{"formula": "Hf2ZrSe2Te4", "sg": "P3m1, no. 156", "xc": "r2SCAN+D3(BJ)", "unit-cell edge length a [angstrom]": 3.909, "c lattice constant [angstrom]": 19.76}
{"formula": "PtAuCu6", "sg": "P4/mmm, no. 123", "xc": "r2SCAN", "unit-cell edge length a [angstrom]": 3.708, "c lattice constant [angstrom]": 7.414}